We ran LAK on r2SCAN geometries on an O atom (bonded to 2 In and 1 Ga; to 1 In, 1 Ga and 1 Zn without the defect; 3.64 Å from the defect) at interstitial H (charge -1; as a hydroxyl; nearest metals Zn at 2.5 Å, Ga at 2.7 Å, In at 2.9 Å, Ga at 3.3 Å and Ga at 3.6 Å) in underdense amorphous InGaZnO4 of density 5.24 g/cm³ (remark: such values missed their lab check; a learned potential made the glass; metals trap two of the electrons, and in HSE06 such forms are almost never as stable as charge +1; includes a lasting rearrangement of the glass; the sign means little, as η is near 1) and found that its quadrupole coupling C_Q of ¹⁷O is -3.76 MHz.